gaseous NiCl2(thf), name: dichloro(tetrahydrofuran)nickel by B2GP-PLYP-D3(BJ)//ωB97X-D3(BJ) (remark: not checked against measurements; an electronic state is unsure) → vertical ionization energy 10.27 eV
NiZnSb [F-43m], r2SCAN structure by LAK → ρ₀λ product (constant mean free path approximation) 9.89 ×10⁻¹⁶ Ω m²
amorphous TiO₂ with 4.1 OH/nm², acetic acid adsorbed, 1.46 nm² cell by ωB97M-V//r2SCAN+rVV10 (remark: not checked against measurements; one patch of a glass that a learned potential made) → molecular adsorption energy (negative if bound) -1.28 eV
InGaZnO4 [P2/m], F on O's site next to N on O's site, Ga and Zn ordered in rows, charge +1, spin 1/2, on the O site with 2 Ga and 2 Zn at a mean 2.03 Å and the O site with 3 In and 1 Zn at a mean 2.12 Å, about Cs symmetry, nucleus: Zn with 3 O at 1.94 to 2.15 Å, 1 N at 1.95 Å and 1 F at 2.20 Å, 1.95 Å from the atom with the most spin by PBEsol on HSE06 geometries (remark: the isotropic part lacks core polarization) → isotropic hyperfine coupling constant of ⁶⁷Zn -26.2 MHz, ⁶⁷Zn anisotropic hyperfine constant b (A∥ = a + 2b) -2.02 MHz
isolated Mo adatom on Cu(111) with 25% Pb in the top layer by PBEsol (remark: the same calculation in r2SCAN+rVV10 missed its lab check on metal adatoms; the adatom is metastable, as it's lower once it enters or rearranges the surface; functionals disagree on its spin; the added element's arrangement is assumed) → adatom binding energy relative to the free atom (negative = bound) -3.486 eV
gaseous InBr3(CO), name: tribromo(carbonyl)indium by binary-encounter-Bethe (BEB) theory on Hartree-Fock orbitals with an ωB97M-V threshold (remark: not checked against measurements) → electron-impact ionization rate constant (Maxwellian EEDF, Te = 2 eV) 4.9e-16 m³/s, electron-impact ionization rate constant (Maxwellian EEDF, Te = 3 eV) 4.2e-15 m³/s, electron-impact ionization rate constant (Maxwellian EEDF, Te = 5 eV) 2.7e-14 m³/s, electron-impact ionization rate constant (Maxwellian EEDF, Te = 10 eV) 1.3e-13 m³/s
rutile SnO2 [P42/mnm], Sb on Sn's site, charge +1, no free-carrier scattering, 1e20 defects/cm³ by PBEsol (partly with r2SCAN force constants) + T-matrix and Boltzmann transport (remark: the same calculation in r2SCAN missed its lab check on dopants that give free carriers; the defect's scattering is probably a little low) → 300 K lattice thermal conductivity k⊥c 31.7 W/mK, c-axis lattice thermal conductivity κL at 300 K 47.0 W/mK
first intermediate in the aqueous cleavage of the Si-N bond of Si(NH2)F2-N(SiH3)2 (a cluster model of silicon nitride) by F⁻, 3 further explicit waters, etchant at 1 mol/L, associative path; at this point: adduct by ωB97M-V/SMD//B3LYP-D4 → Wiberg index of the scissile Si–N bond to the leaving group 0.70, IAO charge on the central Si atom 1.91 e, charge of the departing N atom in the intrinsic atomic orbital basis -1.33 e
conversion of the ring substituent C(CH)(CH₃) to C(C)(CH₃) in adsorbed cyclo[C(C(CH)(CH₃))CHCHC(CH₃)CHCH] by O*, with formation of OH*, on Ru(0001) by harmonic transition-state theory on rev-vdW-DF2 (remark: this method missed its lab check on barriers) → base-10 logarithm of the per-site forward rate constant in s⁻¹ at 200 °C and unit coverages -1.5, base-10 logarithm of the per-site forward rate constant in s⁻¹ at 300 °C and unit coverages 1.1, base-10 logarithm of the per-site forward rate constant in s⁻¹ at 400 °C and unit coverages 3.0, base-10 logarithm of the per-site reverse rate constant in s⁻¹ at 300 °C and unit coverages 5.0
theta-aluminum oxide, migration of the H interstitial, path: the lowest for long-range travel along one line, charge -1 by r2SCAN (remark: not checked against measurements) → diffusion barrier at -1.5% volume change under isotropic (hydrostatic) strain 1.341 eV, diffusion barrier at +1.5% volume change under isotropic (hydrostatic) strain 1.319 eV, hopping barrier for (001) biaxial strain of -2% 1.369 eV, hopping barrier for (001) biaxial strain of +2% 1.282 eV, migration energy at -1% strain under uniaxial stress along [100] 1.229 eV, migration energy at +1% strain under uniaxial stress along [100] 1.427 eV
gaseous SnCl2Br2, name: dibromodichlorotin by binary-encounter-Bethe (BEB) theory on Hartree-Fock orbitals with an ωB97M-V threshold (remark: not checked against measurements) → peak value of the total electron ionisation cross-section Q_ion 16.3 Å², peak position of the electron-impact ionization cross section 66 eV
the gas-phase reaction SiI3OH → SiI2OH + I by optB88-vdW//PBE0-D3(BJ) (remark: not checked against measurements) → enthalpy of reaction at 298 K 264.7 kJ/mol
HF/HCl-induced Si–O scission in Si(OH)₂F-OSiH₃ (a cluster mimicking SiO₂) in aqueous medium, 3 further explicit waters, etchant at 1 mol/L, its parts already together, associative path by DLPNO-CCSD(T)/CBS//B3LYP-D4 plus ωB97M-V/SMD solvation (remark: this method missed its lab check) → Gibbs free energy of association of the separated reactants into the reactant complex at 25 °C 15.4 kJ/mol, free energy of TS1 (Si–F formation with H transfer) relative to the isolated reactants at 25 °C 49.4 kJ/mol, free-energy difference at 25 °C (first intermediate, an adduct, minus separated reactants) 25.3 kJ/mol, relative free energy of the second transition structure (H transfer) at 25 °C, with the sum of the isolated reactants set to zero 34.6 kJ/mol, G_rel of intermediate 2 (adduct, 25 °C, reference: reactants at infinite separation) 33.3 kJ/mol, free energy of the product complex with respect to the isolated reactants at 25 °C 1.0 kJ/mol
H-covered Si(001)-2×1, strained by −3.0% in its plane, reaction Si2H6(g) + H* → SiH3* + SiH4(g) (exchange with a surface group; the molecule's Si atom gives one of its own H atoms to the leaving group, and takes the surface's) at a surface Si atom, 2.22 nm² cell by ωB97M-V//r2SCAN+rVV10 (remark: not checked against measurements) → adsorption energy prior to reaction, negative for binding -0.44 eV, overall reaction energy, from separated reactants to separated products -0.32 eV, E(adsorbed products) − E(separated reactants), before desorption -0.52 eV, desorption energy E_des (gaseous product) 0.20 eV
hexagonal InN (indium(III) nitride) [P6₃mc], C_In at the (0001) I1 stacking fault, charge +1 by r2SCAN → Bader charge of C at the site nearest the fault plane 1.19 e, distance between carbon and its closest atom, for C on the site nearest the fault plane 1.414 angstrom, net atomic charge of C from Bader analysis, far from the fault 1.22 e, nearest-neighbor distance of C far from the fault 1.4 angstrom
methylated amorphous SiO2 (a model of SiOCH), with 2.8 Si-CH3 and 1.4 OH per nm², carrying the product of O-H* + RuCpEt(CO)2 → O-RuEt(CO)2* + CpH, H2 adsorbed, 1.45 nm² cell, gas at 10 Pa by transition-state theory on rev-vdW-DF2//r2SCAN+rVV10 (remark: not checked against measurements; one patch of a glass that a learned potential made; the adsorbed molecule has a nearly broken bond; the slab may have a lower form) → log10(θ) at adsorption-desorption equilibrium for the intact molecule, 250 °C, reactions ignored -11.5